DFT results

Crystal & Case & Functional & Mean distance from C to 3 N neighbours (for the defect's C) [Å] & Mean distance from O to 3 B neighbours (for the defect's O) [Å] \\
\hline
c-BN & $\mathrm{C_{B}}$-$\mathrm{O_{N}}$ associate, trigonal C_3v center, charge q = +1 & PBEsol at r2SCAN's lattice & 1.446 & 1.537 \\